Simulation summary

crystal; case; theory; remark; Gibbs free energy barrier at 25 °C (largest rise from the reactants or any preceding minimum, including off-path minima) [kJ/mol]; base-10 logarithm of the per-bond Eyring rate in s⁻¹ at 25 °C and an etchant concentration of 1 mol L⁻¹
the aqueous cleavage of the Si-C bond of Si(NH2)3-CH2SiH3 (a cluster model of SiCN) by HF; 3 further explicit waters, etchant at 1 mol/L, associative path; ωB97M-V/C-PCM//B3LYP-D4; "this method missed its lab check; probably overstates the barrier, as another protonated group would leave first"; 119.7; -8.2